Formula & Case & Functional & Remark & Result \\
\hline
the gas-phase ligand exchange MoHCl3 + SiH4 → MoH2Cl2 + SiH3Cl & - & r²SCAN-D4//ωB97X-D3(BJ) & not checked against measurements & activation enthalpy at 298 K (from separated reactants, triplet path) 84.6 kJ/mol \\
bare Pt(111) slab & C atom (bonded to 3 F and C; C-F 1.33 to 1.35 Å, C-C 1.53 Å) of intact adsorbed hexafluoroacetylacetone (enol), surface coverage 0.94 nm⁻² & r²SCAN ΔSCF on r²SCAN+rVV10 geometries & its lab check passed, but had no case like this & core-level C 1s binding energy (from the Fermi level, calibrated to one measured line) 290.89 eV \\